crystal	space group	case	functional	remark	principal ²⁹Si hyperfine value (smallest in size) [MHz]	principal ²⁹Si hyperfine value (middle in size) [MHz]	principal ²⁹Si hyperfine value (largest in size) [MHz]
α-quartz SiO2	P3_221, no. 154	interstitial O adjacent to interstitial O (O_{i}–O_{i}), charge +1, spin 1/2, about C2 symmetry, nucleus: Si with 4 O at 1.59 to 1.64 Å, 2.83 Å from the atom with the most spin, mean of 2 alike	HSE06	the isotropic part lacks core polarization	-0.14	-0.22	-1.98
Si	-	interstitial Sc atom (Sc_{i}), charge +2, spin 1/2, about C3v symmetry, nucleus: Si with 4 Si at 2.35 to 2.47 Å and 1 Sc at 2.77 Å, 2.77 Å from the atom with the most spin, mean of 3 alike	HSE06	the isotropic part lacks core polarization	4.59	7.10	8.62
4H-SiC	-	P substituting for Si adjacent to a Si vacancy (P_{Si}–V_{Si}), 4H polytype, charge -2, spin 1/2, on the hexagonal site of Si and the quasi-cubic site of Si, about C1 symmetry, nucleus: Si with 4 C at 1.83 to 1.91 Å, 1.83 Å from the atom with the most spin, the higher in isotropic coupling's size of 2 such	HSE06	the isotropic part lacks core polarization	28.5	30.8	33.1
β-Si3N4	P63/m	vacancy of Si next to interstitial O, charge -3, spin 1/2, about Cs symmetry, nucleus: Si with 4 N at 1.72 to 1.74 Å, 4.1 Å from the atom with the most spin, mean of 2 alike	HSE06	the isotropic part lacks core polarization	-0.55	-0.79	-1.83
Si2N2O	Cmc21	Al on Si's site next to a vacancy of O, charge 0, spin 1/2, about C1 symmetry, nucleus: Si with 1 O at 1.62 Å and 3 N at 1.72 to 1.74 Å, 3.02 Å from the atom with the most spin	HSE06	this charge is never the stable one; the isotropic part lacks core polarization	-10.4	-10.7	-14.5
zinc-blende SiGe	-	germanium–silicon divacancy (V_{Ge}–V_{Si}), an ordered alloy, charge -2, spin 1, about Cs symmetry, nucleus: Si with 3 Ge at 2.47 to 2.62 Å and 2 Si at 2.77 to 2.79 Å, 4.33 Å from the atom with the most spin	HSE06	rough, as it's sensitive to the k-mesh; the isotropic part lacks core polarization	-31.7	-32.0	-33.0